Ta at the Σ3 (112)[1-10] symmetric tilt grain boundary of bcc W, lowest-energy site, one solute atom per 0.74 nm² / r2SCAN / distance from the Ta solute to the nearest W atom 2.77 Å / atoms-in-molecules (AIM) charge of the Ta solute atom 0.83 e / magnetic moment of the Ta solute (Hirshfeld) 0.00 Bohr magnetons / Ta solute Voronoi volume 16.8 Å³